We ran LAK on r2SCAN geometries on an In atom (bonded to 6 O; 3.53 Å from the defect) at an O vacancy holding one H (charge +1; as H on metal; the missing O was bonded to 3 In and 1 Zn; nearest metals Zn at 2.0 Å, In at 2.1 Å, In at 2.2 Å, In at 2.8 Å and In at 3.5 Å) in amorphous ternary oxide containing indium and zinc in a mole ratio of 2 to 1 (remark: such values missed their lab check, which had only other elements; a learned potential made the glass) and found that its C_Q(¹¹⁵In) is -110 MHz.
We ran LAK on r2SCAN geometries on an In atom (bonded to 5 O; 3.75 Å from the defect) at an O vacancy (charge 0; the missing O was bonded to 4 Zn; nearest metals Zn at 1.6 Å, Zn at 1.7 Å, Zn at 1.8 Å, Zn at 2.0 Å and Zn at 3.4 Å) in amorphous ternary oxide containing indium and zinc in a mole ratio of 1 to 5 (remark: such values missed their lab check, which had only other elements; a learned potential made the glass) and found that its C_Q(¹¹⁵In) is 235 MHz.